DFT results

Crystal, Space group, Method, Total magnetic moment per atom [μ_B/atom]
tetragonal GdHf2Ge2, I4/mmm, LDA (VWN), 1.40